DFT results

| Compound | Space group | System | Theory | Remark | Result |
|---|---|---|---|---|---|
| monoclinic Co2NbTe3 | P2_1/m | - | HSEsol | - | calculated band gap 0.0 eV |
| rhombohedral Ra2AsI | R-3m | neutral iodine interstitial, 28-atom cell | PBEsol+SOC | - | net spin moment of the cell 0.951 μB; largest orbital moment on one atom, in size 0.002 μB |
| tetragonal ZrGe5N8 | I-4 | neutral germanium vacancy defect (site 1 of 2), 28-atom cell, from the pure elements | PET-OMat-S (machine-learned potential) | - | defect formation energy 7.3 eV |
| orthorhombic Ti2ZrN | Cmmm | hafnium substitutional on titanium, 1 in 18 | MACE-MPA-0 (machine-learned potential) | - | substitution energy 0.3 eV |
| orthorhombic AgRbO2 (100) surface | Cmcm | 7.0 Å film | DFT-PBEsol | - | surface energy 0.2 J/m² |
| W3MoGeSi7 | Imm2 | - | DFT-r2SCAN | - | lattice constant a 4.559 Å; lattice constant b 9.123 Å; lattice constant c 7.851 Å |
| orthorhombic Ga4Y (100) surface | Imma | 6.6 Å film | DFT-PBEsol | doubtful | density of states within about 0.2 eV of the Fermi level 0.388 states/eV per atom |
| triclinic ordered PbS0.5Te0.5 | P-1 | - | M06-SX | - | calculated widest gap near the Fermi level 1.137 eV; calculated gap between filled and empty levels 1.137 eV |
| β-yttrium pyrosilicate | - | gold substitutional on silicon, 1 in 6 | DFT-r2SCAN | - | net spin moment of the cell 1 μB; largest spin moment on one atom 0.490 μB |
| CaAl4 | I4/mmm | Cd substituting for Ca, 1 in 9 | DFT-PBEsol | - | density of states within about 0.4 eV of the Fermi level 0.372 states/eV per atom |
| tetragonal Ga2SSe2 | I4_1md | neutral selenium vacancy defect, 30-atom cell, from the pure elements | PET-MAD-S 1.6 (machine-learned potential) | - | defect formation energy 2.2 eV |
| scandium oxyiodide | - | fluorine substitutional on oxygen (site 2 of 2) in a sheet, 1 in 8 | DFT-r2SCAN | - | lattice constant a 3.880 Å; lattice constant b 7.263 Å; height between the outermost atoms 6.439 Å; mean distance from the doped site to its 4 nearest neighbours 2.237 Å; change in area per atom 0.834 % |
| YIr2 | P63/mmc | Ta substituting for Y, 25% Ta | DFT-HSE06 | - | density of states within about 0.4 eV of the Fermi level 0.435 states/eV per atom |
| orthorhombic ReLi5N4 (010) surface | Pmmn | 13.4 Å film | DFT-r2SCAN | doubtful: it includes the strain energy of another functional's geometry | surface energy 1.0 J/m² |
| In2GaAl2B3P8 | P222 | - | DFT-r2SCAN | - | mean distance from In to its 4 nearest neighbours 2.462 Å |
| BaCoTaO5 | C2/c | (110) surface, 10.6 Å film | HSE03 | - | ionization potential 5.6 eV |